Task: estimate the LAK ΔSCF on r2SCAN geometries result for an O atom (neighbours Ga at 1.77 Å (which has 4 O), Ga at 1.79 Å (4 O); 2.89 Å from the defect) at an O vacancy holding one H (charge -1; as H on metal; the missing O was bonded to 2 In and 2 Ga; nearest metals Ga at 1.8 Å, Ga at 2.3 Å, In at 2.5 Å, Zn at 3.4 Å and In at 3.5 Å) in amorphous phase of InGaZnO4 (270 K/ps quench) (remark: not checked against measurements; a learned potential made the glass; the structure isn't a minimum in HSE06; it may ionize in a larger cell; metals trap two of the electrons, and in HSE06 such forms are almost never as stable as charge +1; includes a lasting rearrangement of the glass; without the cell's charged background, about 0.2 eV higher per unit of positive charge).
Answer: ΔEB(O 1s) with respect to the pristine-film O average -0.44 eV

Task: estimate the PBEsol ΔSCF on r2SCAN+rVV10 geometries result for an O atom (in C2H5O; bonded to C, and to 2 Hf of the surface) of reacted EtOH (split into C2H5O (on Hf) and H (on O)) on pristine (001) facet of m-HfO2 (surface coverage 0.95 nm⁻²) (remark: not checked against measurements; the surface is metastable, as it has a lower form; other products may be lower).
Answer: core-level O 1s binding-energy shift (relative to O bonded to H and C in gaseous EtOH) -1.48 eV

Task: estimate the PBEsol ΔSCF on r2SCAN geometries result for an O atom (bonded to 4 Hf at 2.12 to 2.40 Å; 2.2 Å from the defect's centre; 4.0 Å into the monoclinic HfO2(010) from the electrode's outer plane) at an O vacancy (1.9 Å into the monoclinic HfO2(010) from the electrode's outer plane) in a stack of monoclinic-phase HfO2(010) capacitor with Mo(110) electrodes and 5.6 excess O atoms per nm² (remark: atoms' shifts narrowly missed their lab check; one small model of the interface).
Answer: O 1s binding energy shift with respect to the same atom without the defect 0.14 eV, initial-state O 1s binding energy shift relative to the same atom in the defect-free structure 0.33 eV and final-state component of the O 1s CLS vs. the same atom in the defect-free cell -0.19 eV

Task: estimate the r2SCAN ΔSCF result for an O atom (neighbours In at 2.08 Å (which has 5 O), In at 2.16 Å (6 O), In at 2.19 Å (5 O), In at 2.33 Å (6 O); 2.54 Å from the defect) at an O vacancy (charge 0; the missing O was bonded to 3 In and 1 Zn; nearest metals Zn at 1.6 Å, In at 2.0 Å, In at 2.2 Å, In at 2.4 Å and In at 3.6 Å) in In-Ga-Zn oxide (amorphous, 5:1:3 metal atomic ratio) (remark: not checked against measurements; a learned potential made the glass; it may ionize in a larger cell).
Answer: ΔEB(O 1s) with respect to the pristine-film O average 0.03 eV

Task: estimate the r2SCAN ΔSCF result for an O atom (of a hydroxyl; neighbours Zn at 1.97 Å (which has 4 O), Zn at 2.05 Å (4 O), Zn at 2.06 Å (4 O); H at 0.980 Å; 0.98 Å from the defect) at interstitial H (charge -1; as a hydroxyl; nearest metals Zn at 2.5 Å, Zn at 2.6 Å, Zn at 2.7 Å, Zn at 3.0 Å and Zn at 3.0 Å) in gallium zinc oxide (amorphous, 1 Ga per 5 Zn) (remark: a learned potential made the glass; it may ionize in a larger cell; metals trap two of the electrons, and in HSE06 such forms are almost never as stable as charge +1; without the cell's charged background, about 0.2 eV higher per unit of positive charge).
Answer: ΔEB(O 1s) with respect to the pristine-film O average 1.52 eV

Q: What does PBEsol ΔSCF on r2SCAN geometries give for the O_{i}-Cl_{O} complex in m-zirconium oxide (charge -1, on the O site with 3 Zr at 2.05 to 2.16 Å, atom: O with 3 Zr at 2.12 to 2.19 Å, 4 O at 2.39 to 2.65 Å and 1 Cl at 2.64 Å, part of the defect) (remark: such values missed their lab check)?
A: The O 1s BE shift referenced to the mean over O sites in the pristine host is -1.05 eV.

Task: estimate the PBEsol ΔSCF on HSE06 geometries result for an O atom (bonded to 2 Si at 1.61 Å with an angle of 123°; 3.5 Å from the defect's centre; 0.4 Å into the amorphous SiO2 from the interface) at a Si dangling bond (backed by three Si, a centre of the Pb family) (charge +1; 2.6 Å into the Si from the interface) in a stack of SiO2 on Si(110) (model 2) (remark: atoms' shifts narrowly missed their lab check; one small model of the interface).
Answer: O 1s binding energy shift with respect to the same atom without the defect 0.35 eV, initial-state O 1s binding energy shift relative to the same atom in the defect-free structure 0.43 eV and final-state component of the O 1s CLS vs. the same atom in the defect-free cell -0.08 eV

Q: What does LAK ΔSCF on r2SCAN geometries give for the O atom (of those within 4 Å) whose 1s level changes most at an O vacancy holding one H (charge +1) in In-Ga-Zn oxide (amorphous, 2:3:1 metal atomic ratio) (remark: not checked against measurements; a learned potential made the glass; without the cell's charged background, about 0.2 eV higher per unit of positive charge; some sites include a lasting rearrangement of the glass)?
A: The ΔEB(O 1s) relative to the O average in the defect-free film (mean of 6 sites) is 0.19 eV, the lowest O 1s core-level shift among 6 sites, relative to the mean O 1s binding energy of the defect-free film is -0.30 eV and the O 1s BE shift vs. the defect-free film's O mean (highest of 6 sites) is 0.69 eV.